{"formula": "InₓAl₁₋ₓSb (x = 0.125)/AlAs₁₋ₓSbₓ (x = 0.625) heterojunction on a (001) GaSb substrate", "xc": "HSE06 + spin-orbit coupling", "electron barrier from the first layer into the second [eV]": -0.267, "hole barrier from the first layer into the second [eV]": 0.242, "calculated first layer's gap [eV]": 1.352, "calculated second layer's gap [eV]": 1.326}
{"formula": "In₀.₄₃₇₅Ga₀.₅₆₂₅As₀.₈₁₂₅P₀.₁₈₇₅/InP heterojunction on a (001) InP substrate", "xc": "HSE06 + spin-orbit coupling", "electron barrier from the first layer into the second [eV]": 0.205, "hole barrier from the first layer into the second [eV]": 0.424, "calculated first layer's gap [eV]": 0.755, "calculated second layer's gap [eV]": 1.384}
{"formula": "CdₓMg₁₋ₓS (x = 0.0625)/ZnSe heterojunction on a (001) GaAs substrate", "xc": "HSE06 + spin-orbit coupling", "electron barrier from the first layer into the second [eV]": -0.444, "hole barrier from the first layer into the second [eV]": -1.525, "calculated first layer's gap [eV]": 4.288, "calculated second layer's gap [eV]": 2.318}
{"formula": "InAs₁₋ₓPₓ (x = 0.0625)/InₓAl₁₋ₓP (x = 0.8125) heterojunction on a (001) InP substrate", "xc": "HSE06 + spin-orbit coupling", "electron barrier from the first layer into the second [eV]": 0.687, "hole barrier from the first layer into the second [eV]": 0.600, "calculated first layer's gap [eV]": 0.388, "calculated second layer's gap [eV]": 1.676}
{"formula": "InₓGa₁₋ₓSb (x = 0.1875)/AlₓGa₁₋ₓSb (x = 0.0625) heterojunction on a (001) In₀.₁₈₇₅Ga₀.₈₁₂₅Sb substrate", "xc": "HSE06 + spin-orbit coupling", "electron barrier from the first layer into the second [eV]": 0.111, "hole barrier from the first layer into the second [eV]": -0.005, "calculated first layer's gap [eV]": 0.372, "calculated second layer's gap [eV]": 0.477}
{"formula": "Al0.0625Ga0.9375N/Al0.5Ga0.5N on ZnO(0001)", "xc": "HSE06 + spin-orbit coupling", "electron barrier from the first layer into the second [eV]": 0.484, "calculated first layer's gap [eV]": 3.141, "calculated second layer's gap [eV]": 3.862}
{"formula": "Zn₀.₅Cd₀.₂₅Mg₀.₂₅S₀.₂₅Se₀.₄₃₇₅Te₀.₃₁₂₅/InP heterojunction on a (110) InP substrate", "xc": "HSE06 + spin-orbit coupling", "remark": "this method failed a lab check: barrier for electrons", "electron barrier from the first layer into the second [eV]": -0.253}
{"formula": "KTaO₃/Sr₀.₅Pb₀.₅Zr₀.₅Sn₀.₅O₃ heterojunction on a (001) KTaO₃ substrate", "xc": "a dielectric-dependent hybrid + spin-orbit coupling", "remark": "this method failed a lab check: barrier for electrons", "electron barrier from the first layer into the second [eV]": 1.125}
{"formula": "GaAs₁₋ₓPₓ (x = 0.125)/Al₀.₆₂₅Ga₀.₃₇₅As₀.₆₂₅P₀.₃₇₅ heterojunction on a (001) AlAs₀.₉₃₇₅P₀.₀₆₂₅ substrate", "xc": "HSE06 + spin-orbit coupling", "electron barrier from the first layer into the second [eV]": 0.056, "hole barrier from the first layer into the second [eV]": 0.449, "calculated first layer's gap [eV]": 1.396, "calculated second layer's gap [eV]": 1.901}
{"formula": "AlN/AlₓGa₁₋ₓN (x = 0.0625) heterojunction on a (0001) Al₀.₀₆₂₅Ga₀.₉₃₇₅N substrate", "xc": "HSE06 + spin-orbit coupling", "electron barrier from the first layer into the second [eV]": -1.292, "calculated first layer's gap [eV]": 5.115, "calculated second layer's gap [eV]": 3.355}
{"formula": "In0.8125Al0.1875As/In0.5Al0.5As0.5Sb0.5 on InAs(001)", "xc": "HSE06 + spin-orbit coupling", "electron barrier from the first layer into the second [eV]": 0.652, "hole barrier from the first layer into the second [eV]": -0.198, "calculated first layer's gap [eV]": 0.589, "calculated second layer's gap [eV]": 1.042}
{"formula": "β-AlInₓGa₁₋ₓO₃ (x = 0.25)/β-(InₓGa₁₋ₓ)₂O₃ (x = 0.125) heterojunction on a (010) β-In₀.₂₅Ga₁.₇₅O₃ substrate", "xc": "a dielectric-dependent hybrid + spin-orbit coupling", "electron barrier from the first layer into the second [eV]": -0.814, "calculated first layer's gap [eV]": 5.578, "calculated second layer's gap [eV]": 4.747}
{"formula": "AlAs₁₋ₓPₓ (x = 0.8125)/AlₓGa₁₋ₓP (x = 0.25) heterojunction on a (001) Al₀.₃₇₅Ga₀.₆₂₅P substrate", "xc": "HSE06 + spin-orbit coupling", "electron barrier from the first layer into the second [eV]": 0.465, "hole barrier from the first layer into the second [eV]": -0.281, "calculated first layer's gap [eV]": 2.050, "calculated second layer's gap [eV]": 2.234}
{"formula": "InP/InₓAl₁₋ₓP (x = 0.8125) heterojunction on a (110) InP substrate", "xc": "HSE06 + spin-orbit coupling", "electron barrier from the first layer into the second [eV]": 0.178, "hole barrier from the first layer into the second [eV]": 0.051, "calculated first layer's gap [eV]": 1.384, "calculated second layer's gap [eV]": 1.614}
{"formula": "PbSn0.25Ti0.75O3/K0.5Ag0.5Ta0.5Sb0.5O3 on SrTiO3(001)", "xc": "a dielectric-dependent hybrid + spin-orbit coupling", "remark": "this method failed a lab check: barrier for electrons", "electron barrier from the first layer into the second [eV]": 1.066}
{"formula": "GaP/AlAs0.125P0.875 on GaP(001)", "xc": "HSE06 + spin-orbit coupling", "electron barrier from the first layer into the second [eV]": -0.616, "hole barrier from the first layer into the second [eV]": 0.472, "calculated first layer's gap [eV]": 2.218, "calculated second layer's gap [eV]": 2.074}